Calculated properties

[HSE06 ΔSCF on r2SCAN+rVV10 geometries] clean Si(111)(2×2), adatom–rest-atom model, surface Si atom (bonded to 2 Si, and to In of the adsorbate; 0.8 Å above the adsorbate-free surface's top heavy atom) beside reacted InMe3 (split into CH3In (on Si) and 2 × CH3 (on Si)), coverage 0.65 per nm² (remark: its lab check passed, but had no case like this; the real surface's full reconstruction is left out; other products may be lower): Si 2p3/2 core-level binding energy (CLBE, from the surface's pre-adsorption vacuum level, aligned to one measured peak) = 103.46 eV, Si 2p3/2 core-level shift with respect to the substrate line = -0.64 eV
[HSE06 ΔSCF on r2SCAN+rVV10 geometries] a-Si3N4 with 4.3 NH2/nm² and 4.3 NH/nm², Si atom (in a molecule with no bond to the surface; bonded to N and 3 C; one of 2 alike) of intact adsorbed SiMe3(NHSiMe3), coverage 0.86 per nm² (remark: its lab check passed, but had no case like this; one small patch, and a learned potential made the glass; the surface is metastable, as it has a lower form): Si 2p3/2 core-level binding energy (CLBE, from the surface's pre-adsorption vacuum level, aligned to one measured peak) = 104.42 eV, Si 2p3/2 core-level shift with respect to the substrate line = -0.85 eV